{"compound": "vanadium nitride", "space_group": "P-6m2", "system": "Fe in solid solution, Δμi ≤ 0 and vacancy E_f ≥ 0 as the only bounds on the rich limits, no limits from other compounds", "method": "optB86b-vdW on r2SCAN geometries", "remark": "the same calculation in r2SCAN missed its lab check; this route is in doubt", "activation energy for N-vacancy-mediated diffusion at equilibrium under V-rich conditions, referenced to the most stable site [eV]": 5.31, "equilibrium activation energy for diffusion by the N vacancy mechanism, relative to its most stable site (N-rich limit) [eV]": 13.51}